cubic Y2O3 in Ia-3, Sc on Y's site, charge +1, spin 1/2, on the Y site with 6 O at a mean 2.28 Å, about C1 symmetry, nucleus: Y with 6 O at 2.22 to 2.34 Å, 2.34 Å from the atom with the most spin
functional: PBEsol on HSE06 geometries
net spin on the atom (in its Voronoi cell): -0.008 electrons

diamond-cubic Ge in Fd-3m, vanadium (V, which isn't a vacancy) on Ge's site, at the measured lattice, charge -1, spin 1, about Td symmetry, nucleus: V with 4 Ge at 2.46 to 2.47 Å, part of the defect and with the most spin
functional: PBEsol on HSE06 geometries
net spin on the atom (in its Voronoi cell): 2.058 electrons

4H-SiC, substitutional Ti on the Si site adjacent to substitutional O on the C site, 4H polytype, charge -1, spin 1/2, on the hexagonal site of C and the quasi-cubic site of Si, about Cs symmetry, nucleus: Si with 4 C at 1.84 to 1.91 Å, 3.34 Å from the atom with the most spin, mean of 2 alike
functional: DD-PBE0 on HSE06 geometries
net spin on the atom (in its Voronoi cell): 0.007 electrons

zincblende GaP in F-43m, No. 216, substitutional Nb on the Ga site, charge +1, spin 1/2, about D2d symmetry, nucleus: Ga with 4 P at 2.36 Å, 7.72 Å from the atom with the most spin, mean of 8 alike
functional: r2SCAN on HSE06 geometries
net spin on the atom (in its Voronoi cell): 0.001 electrons

α-Al2O3 in R-3c, Co on Al's site, charge -2, spin 1, about C3 symmetry, nucleus: O with 4 Al at 1.81 to 2.08 Å, 4.23 Å from the atom with the most spin, mean of 3 alike
functional: r2SCAN on HSE06 geometries
net spin on the atom (in its Voronoi cell): 0.001 electrons

β-Ga2O3 in C2/m, No. 12, substitutional Zn on the Ga site adjacent to substitutional Fe on the Ga site, charge +2, spin 3, on the Ga site with 4 O at a mean 1.84 Å and the Ga site with 6 O at a mean 2.00 Å, about C1 symmetry, nucleus: Fe with 6 O at 1.78 to 2.16 Å, part of the defect and with the most spin
functional: r2SCAN on HSE06 geometries
remark: the ground state is unsure
net spin on the atom (in its Voronoi cell): 3.416 electrons

zincblende GaAs in F-43m, No. 216, interstitial Fe, charge +2, spin 2, about C3v symmetry, nucleus: Ga with 4 As at 2.43 to 2.54 Å and 1 Fe at 2.86 Å, 2.86 Å from the atom with the most spin, mean of 3 alike
functional: HSE06 hybrid DFT
net spin on the atom (in its Voronoi cell): 0.013 electrons
net p spin on the atom (in its PAW sphere): 0.007 electrons
net d spin on the atom (in its PAW sphere): 0.006 electrons

zincblende InP, In vacancy adjacent to substitutional O on the P site, charge -1, spin 1/2, about Cs symmetry, nucleus: P with 4 In at 2.56 to 2.57 Å, 4.05 Å from the atom with the most spin
functional: DD-PBE0 on HSE06 geometries
net spin on the atom (in its Voronoi cell): 0.041 electrons

ordered Hf0.5Zr0.5O2 in Pc, No. 7, substitutional Y on the Hf site adjacent to substitutional Sr on the Hf site, polar orthorhombic phase, Hf and Zr in alternate (001) planes, charge 0, spin 1/2, about C1 symmetry, nucleus: Hf with 7 O at 1.96 to 2.25 Å, 3.14 Å from the atom with the most spin
functional: HSE06 hybrid DFT
remark: a lower, rearranged state exists
net spin on the atom (in its Voronoi cell): -0.005 electrons
net d spin on the atom (in its PAW sphere): -0.004 electrons

monoclinic ZrO2 in P21/c, No. 14, substitutional Sc on the Zr site adjacent to substitutional Sc on the Zr site, charge -1, spin 1/2, about C1 symmetry, nucleus: Sc with 7 O at 2.06 to 2.35 Å, part of the defect, 2.19 Å from the atom with the most spin
functional: HSE06 hybrid DFT
remark: this charge is never the stable one
net spin on the atom (in its Voronoi cell): -0.008 electrons
net s spin on the atom (in its PAW sphere): -0.001 electrons
net p spin on the atom (in its PAW sphere): -0.002 electrons
net d spin on the atom (in its PAW sphere): -0.009 electrons

hexagonal BN, substitutional Si on the B site, at the measured lattice, charge 0, spin 1/2, about C3v symmetry, nucleus: Si with 3 N at 1.69 Å, part of the defect and with the most spin
functional: DD-PBE0 on HSE06 geometries
net spin on the atom (in its Voronoi cell): 0.582 electrons

rutile TiO2 in P42/mnm, Mg on Ti's site next to a vacancy of O, charge -1, spin 1/2, about C1 symmetry, nucleus: Ti with 6 O at 1.91 to 2.03 Å, 3.53 Å from the atom with the most spin, mean of 2 alike
functional: PBEsol on HSE06 geometries
net spin on the atom (in its Voronoi cell): 0.030 electrons